compound  system  functional  remark  result
clean W(110)  reaction Hf(NMe2)4 → C8H23HfN4* + H* (by C-H scission; Hf(NMe2)4 = tetrakis(dimethylamido)hafnium) at a full inhibitor layer of dichlorodimethylsilane (bound by SiMe2Cl2 → SiC2H6* + 2 Cl*; 2.0 per nm²), less one molecule per cell,, supercell area 1.48 nm², p_gas = 10 Pa  transition-state theory on rev-vdW-DF2//r2SCAN+rVV10  not checked against measurements; assumes that the H is carried off; with estimated vibrations  log10 of the net rate per site in s⁻¹ at 150 °C, ignoring competing reactions 0.3; log10 of the net rate per site in s⁻¹ at 250 °C, ignoring competing reactions -1.0; log10 of the net rate per site in s⁻¹ at 350 °C, ignoring competing reactions -1.9
non-crystalline Si3N4 with areal densities of 4.3 F and 4.3 NH per square nanometre  reaction N-H* + Hf(MeCp)2Me(OMe) → N-Hf(MeCp)2Me* + MeOH (Hf(MeCp)2Me(OMe) = methoxo(methyl)bis(methylcyclopentadienyl)hafnium), surface cell area 1.16 nm²  ωB97M-V//r2SCAN+rVV10  not checked against measurements; its edge-sharing tetrahedra may be unusually reactive; one patch of a glass that a learned potential made; the slab has a lower form  ΔE, separated reactants → adsorbed products -0.75 eV; reaction energy from the separated reactants to the separated products -0.16 eV; energy required to desorb the gaseous product 0.59 eV
amorphous SiO2 with 4.1 OH per nm²  HfCl4 adsorbed on a full inhibitor layer of (dimethylamino)dimethyl(3,3,3-trifluoropropyl)silane (bound by SiMe2(C2H4CF3)(NMe2) + H* → SiC5H10F3* + C2H7N; 2.1 per nm²), less one molecule per cell,, 1.45 nm² cell  HSE06-D3(BJ)//r2SCAN+rVV10  not checked against measurements; one patch of a glass that a learned potential made; the slab has a lower form  adsorption energy for molecular (undissociated) adsorption, negative if favourable -0.99 eV
amorphous Al2O3 surface with an OH density of 7.2 nm⁻² and chemisorbed O-Ru(C6H6)(chd·H)* formed when Ru(C6H6)(chd) reacts at O-H* with H transferred to the chd ligand  reaction Ru(C6H6)(chd·H)* + H2 → Ru(chd·H)(H2)* + C6H6 (with the co-reactant's H-H bond parted), surface cell area 1.11 nm²  ωB97M-V//r2SCAN+rVV10  not checked against measurements; one patch of a glass that a learned potential made; the slab has a lower form  reaction energy from the separated reactants to the separated products 0.83 eV
bare TiN(100) surface  Mo(CO)6 adsorbed on a full inhibitor layer of aniline (bound by aniline → C6H6N* + ½ H2; 4.5 per nm²), less one molecule per cell,, surface cell area 1.78 nm²  transition-state theory on optB88-vdW//r2SCAN+rVV10  not checked against measurements; its electronic state is in doubt; with estimated vibrations  Arrhenius parameter Ea of molecular desorption at 250 °C 0.63 eV; log10[k_des,mol (s⁻¹)] at 150 °C 8.8; log10[k_des,mol (s⁻¹)] at 250 °C 10.3; log10[k_des,mol (s⁻¹)] at 350 °C 11.3
amorphous InGaZnO4 with 6.9 OH per nm²  (1-ethyl-1,4-cyclohexadiene)(ethylbenzene)ruthenium adsorbed, 1.16 nm² cell, gas at 10 Pa  transition-state theory on HSE06-D3(BJ)//r2SCAN+rVV10  not checked against measurements; crowded by its periodic images; one patch of a glass that a learned potential made; the slab has a lower form  log₁₀ of the equilibrium fractional surface coverage of the undissociated molecule at 250 °C, reactions excluded -2.5
amorphous HfO2 with 6.7 OH per nm²  tetrakis(dimethylamido)hafnium adsorbed on a full inhibitor layer of imidazole (bound by imidazole + OH* → C3H3N2* + H2O; 3.3 per nm²), less one molecule per cell,, 1.19 nm² cell  ωB97M-V//r2SCAN+rVV10  not checked against measurements; a better pose may have been missed; one patch of a glass that a learned potential made  adsorption energy for molecular (undissociated) adsorption, negative if favourable -1.42 eV
bare Ru(0001)  reaction C7H15F3NSi* → CH2* + C6H13F3NSi* at a full inhibitor layer of (dimethylamino)dimethyl(3,3,3-trifluoropropyl)silane (bound by SiMe2(C2H4CF3)(NMe2) → SiC7H15NF3* + ½ H2; 1.9 per nm²), 1.57 nm² cell  RPBE//r2SCAN+rVV10  r2SCAN+rVV10 missed its lab check on layers' densities and losses; the products may lie far above their lowest places  heat of reaction at the DFT energy level (ΔE), to adsorbed products 0.15 eV
Ge(100)-(2×1) with H-Ge-Ge-H surface dimers (one H per dimer atom)  reaction Si2H6 → SiH2(SiH3)* + H*, surface cell area 1.28 nm²  r2SCAN+rVV10  -  dTS(Si–Ge) of the bond formed in the reaction 3.48 Å; dTS(H–Ge) of the bond formed in the reaction 1.92 Å; Si–H separation at the saddle point for the bond that breaks 1.53 Å; lower bound on the magnitude of the imaginary vibrational frequency at the transition state 131 cm-1
O-precovered Mo(110) (θ = 0.5 ML, threefold hollows, 2×1 structure)  reaction Ru(EtCp)2 → C14H17Ru* + H* (by C-H scission, with the H going to the surface's O; Ru(EtCp)2 = bis(ethylcyclopentadienyl)ruthenium), surface cell area 1.12 nm²  rev-vdW-DF2//r2SCAN+rVV10  r2SCAN+rVV10 missed its lab check on barriers; crowded by its periodic images  activation barrier from the adsorbed state 0.54 eV; ΔE‡ relative to the separated reactants -0.39 eV
4H-SiC(0001) slab with every top-layer silicon atom terminated by one OH group  (1-ethyl-1,4-cyclohexadiene)(ethylbenzene)ruthenium adsorbed, surface cell area 0.98 nm²  r2SCAN+rVV10  not checked against measurements; crowded by its periodic images; on the hexagonally stacked one of this polytype's two terraces  adsorption energy for molecular (undissociated) adsorption, negative if favourable -0.90 eV
clean Co(0001)  MoO2Cl2 adsorbed on a full inhibitor layer of butanal (bound by butanal → C4H7O* + ½ H2; 6.1 per nm²), surface cell area 1.47 nm²  r2SCAN+rVV10  -  closest Mo···H contact, Mo of the molecule to H of an inhibitor 3.05 Å; height of the precursor Mo atom above the topmost heavy atom of the undisturbed layer 3.1 Å